Simulation summary

When cubic double perovskite Sr2CdWO6 is calculated with PBEsol, the density is 6.777 g/cm³, the mean distance to the nearest neighbour is 2.140 Å, the lattice constant a is 8.224 Å and the mean distance from the Cd site to its 6 nearest neighbours is 2.200 Å.
When bilayer calcium ruthenate (Ca3Ru2O7) [No. 139] is calculated with PBE, the density is 4.792 g/cm³, the mean distance to the nearest neighbour is 2.074 Å, the lattice constant a is 3.920 Å, the lattice constant c is 19.59 Å and the mean distance from the Ca site to its first shell of neighbours is 2.686 Å.
We ran PBE on Cd5SSe2Te2 [R3m] and found that its density is 5.308 g/cm³, its mean distance to the nearest neighbour is 2.688 Å, its lattice constant a is 4.465 Å, its lattice constant c is 54.74 Å and its mean distance from the Cd site to its 4 nearest neighbours is 2.739 Å.
We ran PBE on Li4RuIrO6 [No. 5] and found that its density is 6.263 g/cm³, its mean distance to the nearest neighbour is 2.049 Å, its lattice constant a is 5.113 Å, its lattice constant b is 8.841 Å, its lattice constant c is 5.182 Å and its β of the conventional cell is 109.2 °.
We ran PBE on ZrSi4Ge5 [No. 160] and found that its density is 4.025 g/cm³, its mean distance to the nearest neighbour is 2.448 Å, its lattice constant a is 3.986 Å, its lattice constant c is 50.98 Å and its mean distance from the Zr site to its 4 nearest neighbours is 2.652 Å.
Experiment gives LiO4Cl (Pnma) a density of 2.43 g/cm³ (298 K). When LiO4Cl [No. 63] is calculated with PBEsol, the density is 2.422 g/cm³, the mean distance to the nearest neighbour is 1.554 Å, the lattice constant a is 6.461 Å, the lattice constant c is 6.269 Å and the mean distance from the Li site to its 8 nearest neighbours is 2.401 Å.
We ran PBEsol on TiW2Ge3Si3 [No. 8] and found that its density is 9.260 g/cm³, its mean distance to the nearest neighbour is 2.618 Å, its lattice constant a is 12.68 Å, its lattice constant b is 3.259 Å, its lattice constant c is 8.090 Å and its β of the conventional cell is 129.6 °.
When Cs2CuAlCl6 [No. 225] is calculated with PBE, the density is 3.666 g/cm³, the mean distance to the nearest neighbour is 2.655 Å, the lattice constant a is 10.10 Å and the mean distance from the Cl site to its 2 nearest neighbours is 2.526 Å.
When MgCuO2 [No. 31] is calculated with PBEsol, the density is 4.320 g/cm³, the mean distance to the nearest neighbour is 1.942 Å, the lattice constant a is 3.302 Å, the lattice constant b is 5.369 Å, the lattice constant c is 5.196 Å and the mean distance from the Cu site to its 4 nearest neighbours is 1.948 Å.
We ran PBEsol on InGaAlP3 [No. 21] and found that its density is 3.851 g/cm³, its mean distance to the nearest neighbour is 2.397 Å, its lattice constant a is 5.586 Å, its lattice constant b is 16.84 Å and its lattice constant c is 5.584 Å.
In experiments on C (hexagonal diamond, P63/mmc), the density is 3.51 g/cm³ (theoretical density). When carbon (C) [No. 63] is calculated with PBE, the density is 3.225 g/cm³, the mean distance to the nearest neighbour is 1.529 Å, the lattice constant a is 2.515 Å, the lattice constant b is 7.051 Å, the lattice constant c is 8.368 Å and the mean distance from the C site to its 4 nearest neighbours is 1.553 Å.
We ran PBEsol on Zr5CrN6 [No. 47] and found that its density is 7.223 g/cm³, its mean distance to the nearest neighbour is 2.218 Å, its lattice constant a is 3.174 Å, its lattice constant b is 4.521 Å, its lattice constant c is 9.487 Å and its mean distance from the Cr site to its 6 nearest neighbours is 2.191 Å.
In the lab, InAs (zincblende, F-43m) shows a density of 5.667 g/cm³. When wurtzite indium monoarsenide is calculated with PBEsol (remark: doubtful), the density is 5.579 g/cm³.
When InAlO3 [No. 8] is calculated with PBE, the density is 5.439 g/cm³, the mean distance to the nearest neighbour is 1.912 Å, the lattice constant a is 12.30 Å, the lattice constant b is 3.179 Å, the lattice constant c is 5.968 Å and the β of the conventional cell is 96.87 °.
We ran PBEsol on Ga2B3P5 [No. 44] and found that its density is 3.729 g/cm³, its mean distance to the nearest neighbour is 2.051 Å, its lattice constant a is 3.415 Å, its lattice constant b is 17.15 Å, its lattice constant c is 4.970 Å and its mean distance from the B site to its 4 nearest neighbours is 2.013 Å.
When Nb2S5 [No. 139] is calculated with PBE, the density is 2.377 g/cm³, the mean distance to the nearest neighbour is 2.334 Å, the lattice constant a is 6.492 Å, the lattice constant c is 11.47 Å and the mean distance from the S site to its 2 nearest neighbours is 2.352 Å.